Computed values

| Formula | System | Method | Remark | Vacuum level at the polarization's positive face minus that at its negative face [eV] |
|---|---|---|---|---|
| a free-standing (001) film of 8 cation layers cut from polar orthorhombic (Pca21) HfO2 | polar axis c, 1×2 cell, with 1 × (O²⁻ added on the positive face and O²⁻ taken off on the negative face) per 52 Å² cell | r2SCAN on r2SCAN+rVV10 geometries | not checked against measurements | -0.35 |
| Pca2_1 ZrO<sub>2</sub> (101) slab in vacuum (8 cation layers) | c as the polar axis, 3 O removed from each side per 37 Å² cell, 2 F added for every O removed | PBEsol on r2SCAN+rVV10 geometries | not checked against measurements; it may have no barrier to the lower form; only metastable | -1.17 |
| Pca2_1 Hf<sub>0.5</sub>Zr<sub>0.5</sub>O<sub>2</sub> (101) slab in vacuum (8 cation layers) | polarization parallel to c, Hf and Zr on alternate planes, +1.5% in-plane biaxial strain, 1 × (OH⁻ added at the polarization's positive face, H⁺ added at its negative face) per 38 Å² cell | PBEsol on r2SCAN+rVV10 geometries | not checked against measurements; sensitive to the arrangement of H | 1.34 |